First-principles data

Ca₄P₂Se (Pbam, #55) | r2SCAN meta-GGA | density 2.65 g/cm³ | E_compound − E_competing phases 103 meV/atom | cohesive energy 4.03 eV per atom
Ge₇LiTl (P4̄3m, #215) | r2SCAN meta-GGA | K_0 56 GPa